Calculated properties

the reaction Cu(cod)* + O* → Cu(cyclo[CH2CH2CHCHCH2CHCHCH])* + OH* on Cu(111) (cod: 1,5-cyclooctadiene) was studied in RPBE//rev-vdW-DF2 (remark: a lower minimum lies just before the saddle), where its activation energy relative to the separately adsorbed reactants equals 0.83 eV.
Within HSE06, a substitutional Mo impurity at the Al site (MoAl) in sapphire (Al2O3) (global-minimum configuration found for each charge state) (remark: the supercell may bias an open shell's anisotropy; not checked against measurements) is found to have a lowest principal value of the force dipole tensor at defect charge q = 0 (positive when it dilates the crystal) of 13.4 eV, a second-largest principal component of the elastic dipole tensor for charge state 0 (positive if the defect expands the lattice) of 15.3 eV and an elastic dipole tensor, max. principal value (q = 0, > 0 for expansion) of 15.3 eV.
Within HSE06 on r²SCAN+rVV10 geometries, a free-standing (100) film of 6 cation layers cut from monoclinic (P21/c) HfO2 (with 2 HF taken up on each face per 27 Å² cell) (remark: not checked against measurements; sensitive to the arrangement of H; the k-mesh can miss a band edge) is found to have a two-surface average ionization energy (IE) of 8.80 eV, an average electron affinity (EA) of the top and bottom surfaces of 2.95 eV and a theoretical band gap (counting any surface states) of 5.85 eV.
The O atom (of those within 4 Å) whose 1s level changes most at an O vacancy (charge 0) in a-In-Zn-O (cation ratio In:Zn = 2:1) was studied in r²SCAN ΔSCF (remark: not checked against measurements; a learned potential made the glass; some sites may ionize in a larger cell), where its average O 1s chemical shift from the mean oxygen binding energy in the defect-free film (5 sites) equals -0.08 eV, its shift in O 1s core-electron binding energy (ΔCEBE) from the O average of the film without defects, minimum of 5 sites equals -0.33 eV, its XPS binding-energy shift of O 1s from the oxygen average in the defect-free film (highest value among 5 sites) equals 0.40 eV and its intersite spread in the chemical shift of the O 1s photoelectron binding energy (1σ, 5 sites) equals 0.28 eV.